DFT results

[MACE-MPA-0 (machine-learned potential)] TlNi6Ta [P4/mmm]: shear modulus (Hill average) = 82.13 GPa, Young's modulus (Hill average) = 212.2 GPa, elastic constant C11 = 273.3 GPa, elastic constant C12 = 140.9 GPa, elastic constant C13 = 123.9 GPa, elastic constant C33 = 218.9 GPa
[M06] tetragonal SiS2: calculated band gap = 5.02 eV